DFT results

MgY2Zn4 (C2/m); r²SCAN; average distance from Zn to its 5 nearest neighbors 2.685 angstrom
MgY₂ZnCd₃ (Cm); r²SCAN; average distance from Zn to its 5 nearest neighbors 2.731 angstrom; average distance from Cd to its 5 nearest neighbors 2.888 angstrom